Computed values

PBE run on Na9SbP2 (space group Immm) (remark: doubtful: it includes the strain energy of another functional's geometry) finished: E_f = -0.32 eV/atom
r2SCAN run on HfZr4Ti2N7 (space group Cm) finished: E_f = -1.95 eV/atom